crystal, space group, case, method, "adsorption energy of COOH by a learned potential, on a structure that it relaxed and DFT didn't [eV]", "adsorption energy of HCOO by a learned potential, on a structure that it relaxed and DFT didn't [eV]", "adsorption energy of COOH less that of HCOO by a learned potential, on a structure that it relaxed and DFT didn't [eV]"
hexagonal Zr2Fe3Si, "P63/mmc, No. 194", "(0001)-oriented surface, slab: large", "learned potential, on a structure that it relaxed and DFT didn't", -2.19, -3.39, 1.207
Fe4Al3, C2/m, "(010) surface, slab: large", "learned potential, on a structure that it relaxed and DFT didn't", -0.94, -1.29, 0.342
orthorhombic HoFe6Ga6, "Immm, No. 71", "(010)-oriented surface, slab: large", "learned potential, on a structure that it relaxed and DFT didn't", -0.88, -2.51, 1.626
spinel Co2GeO4, -, (100)-oriented surface, "learned potential, on a structure that it relaxed and DFT didn't", -0.80, -1.30, 0.51